amorphous InGaZnO_x (In/Ga/Zn molar ratio 1/4/1), O atom (bonded to 1 Ga and 2 Zn; 3.16 Å from the defect) at an O vacancy holding two H (charge 0; as two H on metals; the missing O was bonded to 3 Ga and 1 Zn; nearest metals Ga at 1.7 Å, Ga at 2.0 Å, Ga at 2.4 Å, Zn at 2.7 Å and Ga at 3.5 Å) by HSE06 on r²SCAN geometries (remark: such values missed their lab check; a learned potential made the glass) => ¹⁷O C_Q 4.71 MHz
antipolar ZrO2 (orthorhombic, Pbca, No. 61) with site occupancies of 3.12% Y (cation) and 1.56% Cl (anion), 0 GPa, Zr31YO63Cl quasirandom supercell, single configuration by GGA-PBEsol (remark: not checked against measurements) => total energy difference with respect to the polar Pca2_1 polymorph -13.2 meV per formula unit
M-phase (P21/c) Hf0.5Zr0.5O2 (110) film with 8 layers of metal ions and vacuum on both sides, alternating Hf and Zr planes, 1 O per surface per 38 Å² cell replaced by 2 Cl each by r²SCAN+rVV10 (remark: not checked against measurements) => d_1,2 (cation layers numbered from the higher-E_vac surface) 1.448 Å, d_2,3 (cation layers numbered from the higher-E_vac surface) 2.151 Å, d_3,4 (cation layers numbered from the higher-E_vac surface) 1.500 Å, d_4,5 (cation layers numbered from the higher-E_vac surface) 2.124 Å, d_5,6 (cation layers numbered from the higher-E_vac surface) 1.500 Å, d_6,7 (cation layers numbered from the higher-E_vac surface) 2.148 Å
subsurface interstitial O under the Si-terminated tetragonal MoSi2(112) surface, the most weakly bound atom of an adsorbed layer of 9.7 O atoms/nm² (8 per cell), with the others left on the surface, most stable site up to 2.15 Å deep by rev-vdW-DF2 (remark: this method missed its lab check on pure metals; the layer reconstructs the surface, and other reconstructions may be lower; a whole plane shifted sideways, so it may depend on the slab's size; metastable, as a structure with a displaced host atom lies over 1 eV lower; reference state: metastable, as a structure with another adatom moved lies lower) => energy relative to the O adatom 1.00 eV